Simulation summary

Q: What does DFT-r2SCAN give for Al1 Ga1 N1 P1(11-20) (R3m) (8.7 Å slab)?
A: The electron affinity is 4.42 eV.

Q: What does DFT-r2SCAN give for alpha-PbO2-type SnO2(100) (9.6 Å slab)?
A: The electron affinity is 6.90 eV.
In experiments on SnO2 (P42/mnm), the electron affinity is 4.8 eV.

Q: What does DFT-PBE give for C1 Li1(010) (Immm) (12.0 Å slab)?
A: The electron affinity is 3.50 eV.

Q: What does PBEsol+D3(BJ) give for Ca1 Sr1 Te2(110) (P4/mmm) (12.9 Å slab)?
A: The electron affinity is 2.62 eV.

Q: What does DFT-PBE give for a slab model of the (001) surface of Hf1 O2 (thickness ≈ 8 Å)?
A: The electron affinity is 2.04 eV.

Q: What does LAK give for a slab model of the (110) surface of Pb1 Se1 (thickness ≈ 15 Å)?
A: The electron affinity is 3.97 eV.

Task: estimate the WC result for the (110) facet of thortveitite (Sc2Si2O7) (5.1 Å slab).
Answer: electron affinity 3.21 eV

Task: estimate the DFT-PBE result for rutile-type ZrO2(001) (P42/mnm) (8.1 Å slab).
Answer: electron affinity 2.00 eV
As measured, ZrO2 (phase not stated) has an electron affinity of 2.5 eV.

Q: What does optB88-vdW give for a two-dimensional crystal of gamma-GaSe (R3m) (3-layer-thick film)?
A: The electron affinity is 4.33 eV.
Experiment gives GaSe (phase not stated) an electron affinity of 3.35 eV.

Task: estimate the RPBE result for As2 Ba1 Ca2(100) (Cmc21) (9.3 Å slab).
Answer: electron affinity 2.39 eV

Q: What does DFT-PBE give for the (100) surface of BaBiO2Cl (Cmcm) (8.7 Å film)?
A: The electron affinity is 2.97 eV.

Task: estimate the DFT (LDA) result for a (11-20) film of KYF4 (about 8 Å thick (on the ordered crystal's own axes)).
Answer: electron affinity 1.66 eV